Simulation summary

[r²SCAN] YBiO4 (C2/c), on the lattice of LaBiO4: mean distance to the nearest neighbour = 2.147 Å, mean distance from the Y site to its 8 nearest neighbours = 2.508 Å
[r²SCAN] Al2Sr3O6 (I4/mmm, No. 139), ε_biax = +1.6% in the (001) plane, all other strains zero: mean distance to the nearest neighbour = 2.050 Å, shortest distance from O to its first shell of neighbours = 1.792 Å, longest distance from O to its first shell of neighbours = 1.941 Å
[r²SCAN] Y2MnRe3Al4C2 (Fmmm), on the lattice of Y2MnFe3Al4C2: mean distance to the nearest neighbour = 2.210 Å, mean distance from the Re site to its 2 nearest neighbours = 1.957 Å
[r²SCAN] ScTlF6 (R-3, No. 148), +3.6% strain along [0001], no Poisson relaxation: mean distance to the nearest neighbour = 2.043 Å, shortest distance from F to its first shell of neighbours = 2.024 Å, longest distance from F to its first shell of neighbours = 2.171 Å
[r²SCAN] Sc3GeTe2 (P-3m1, No. 164), in the unit cell of Y3GeTe2: mean distance to the nearest neighbour = 2.942 Å, mean distance from the Sc site to its 6 nearest neighbours = 3.060 Å
[r²SCAN] AlAs, ε_biax = +1% in the (111) plane, all other strains zero: mean distance to the nearest neighbour = 2.467 Å, shortest distance from Al to its first shell of neighbours = 2.467 Å, longest distance from Al to its first shell of neighbours = 2.477 Å
[GGA-PBEsol] AlPt2Ti (Fm-3m, No. 225), in the unit cell of TiCu2Al: mean distance to the nearest neighbour = 2.580 Å, mean distance from the Pt site to its 8 nearest neighbours = 2.580 Å
[r²SCAN] HgPb3Te4 (R3m, No. 160), in the unit cell of Cd3HgTe4: mean distance to the nearest neighbour = 2.969 Å, mean distance from the Pb site to its 4 nearest neighbours = 3.006 Å